Simulation summary

SnSi9 (space group Cm), neutral Si monovacancy (VSi) (site 3 of 9), Sn-rich limit, 30-atom supercell by RPBE (remark: doubtful: it includes the strain energy of another functional's geometry) => formation energy 1.7 eV
In2PSb (space group R3m), neutral interstitial P (P_i), 28 atoms per supercell, pure elements as reference by WC (remark: doubtful: it includes the strain energy of another functional's geometry) => formation energy 2.0 eV
Si3Ge2Sn (space group P3m1), neutral interstitial H atom (H_i), 24 atoms per supercell, pure elements as reference by PBE (remark: doubtful: it includes the strain energy of another functional's geometry) => formation energy 1.4 eV
CdZn2S3 (space group I-4m2), neutral S vacancy (next to 4 Zn), 30-atom cell, from the pure elements by PBE (remark: doubtful: it includes the strain energy of another functional's geometry) => formation energy 3.6 eV
Si3CGe2 (space group I-4m2), neutral Si-on-Ge antisite (SiGe), 30 atoms per supercell, pure elements as reference by PBE (remark: doubtful: it includes the strain energy of another functional's geometry) => formation energy -0.5 eV
rock-salt AgCl (space group Fm-3m), neutral interstitial Ag (Ag_i), Cl-rich limit, 32-atom supercell by SevenNet-0 (machine-learned potential) => formation energy 1.7 eV
Sc3In2N5 (space group C2/m), neutral interstitial O atom (O_i), 30 atoms per supercell, pure elements as reference by PBEsol => formation energy 0.6 eV
Re2AlB2 (space group Cmmm), neutral interstitial C atom (C_i), 25 atoms per supercell, pure elements as reference by r2SCAN (remark: doubtful) => formation energy 3.4 eV
Ga2AlInAs2BiSb (space group Pm), neutral interstitial Li atom (Li_i), 32 atoms per supercell, pure elements as reference by PBE (remark: doubtful: it includes the strain energy of another functional's geometry) => formation energy -0.1 eV
Ba2YInTe5 (space group P21), neutral Te-on-In antisite (TeIn), 36 atoms per supercell, pure elements as reference by PBE => formation energy 2.0 eV
In3GaP2As2 (space group Amm2), neutral As-on-In antisite (AsIn) (site 1 of 2), 32 atoms per supercell, pure elements as reference by PET-OMat-S (machine-learned potential) => formation energy 1.4 eV
HfTiO4 (space group Cm), neutral Hf vacancy (site 2 of 2), 36-atom cell, from the pure elements by SevenNet-0+D3(BJ) (machine-learned potential) => formation energy 16.4 eV
Mg5Hg3 (space group P63/mcm), neutral Hg monovacancy (VHg), Hg-rich limit, 32-atom supercell by PBE => formation energy 1.1 eV
CdZnIn4O8 (space group F-43m), neutral Zn-on-In antisite, 28-atom cell, from the pure elements by SevenNet-0 (machine-learned potential) => formation energy 1.7 eV
rhombohedral Sb2Se3, neutral Sb-on-Se antisite (SbSe) (6-fold site), Se-rich limit, 35-atom supercell by r2SCAN+rVV10 (remark: doubtful: it includes the strain energy of another functional's geometry) => formation energy 2.0 eV
NaCl, neutral interstitial Cu atom (Cu_i), Na-rich limit, 32-atom supercell by PBEsol+D3(BJ) => formation energy 4.8 eV